| compound | symmetry | system | functional | atomic volume [Å^3/atom] |
|---|---|---|---|---|
| BaCuGa | P213 | - | r²SCAN | 25.6 |
| Sr2Pd2Zn15 | R-3m | - | r²SCAN | 16.4 |
| zinc diazide (Zn(N3)2) | C2 | - | HSE | 15.1 |
| NaZr2AsTe2 | R-3m | - | r²SCAN | 25.3 |
| Cd3ZnS4 | I-42m | - | r2SCAN+rVV10 | 23.5 |
| Zr2CuAl5 | Pbam | - | r²SCAN | 16.6 |
| thallium(I) hexafluoroantimonate (TlSbF6) | R-3m | - | r2SCAN+rVV10 | 16.0 |
| ScIrAl | Pnma | nonmagnetic calculation | r²SCAN | 17.0 |